Simulation summary

crystal, system, method, remark, Arrhenius activation energy for reaction from the adsorbed state (250 °C) [eV], "log₁₀ of the Arrhenius prefactor for the surface reaction starting from the adsorbed state, in s⁻¹, at 250 °C", log10(k/s⁻¹) from the adsorbed state at 250 °C
"methylated amorphous SiO2 (a model of SiOCH), with 2.8 Si-CH3 and 1.4 OH per nm², carrying the product of O-H* + RuCpEt(CO)2 → O-RuEt(CO)2* + CpH", "reaction RuEt(CO)2* + H2 → RuH(CO)2* + C2H6, 1.45 nm² surface unit cell, gas-phase pressure of 10 Pa", transition-state theory on r²SCAN+rVV10, not checked against measurements; one patch of a glass that a learned potential made; the adsorbed molecule has a nearly broken bond; the slab may have a lower form, 0.06, 12.4, 11.9